## monoclinic Cu3Co (space group C2/m), (010) face, 6.1-Å-thick slab
r2SCAN results
surface energy: 1.92 J/m²

## IrInO4 (space group P21/c), (001) surface, 5.2 Å film
TASK results
electron affinity: 5.47 eV

## Cd2HgSeTe2 (space group P3m1), Sb substituting for Se (site 1 of 2), 1 in 6
r2SCAN results
substitution energy: 2.09 eV

## orthorhombic NiHfSi3 (space group Cmmm), (100) face, 7.7-Å-thick slab
LDA results
remark: doubtful: it includes the strain energy of another functional's geometry
surface energy: 1.78 J/m²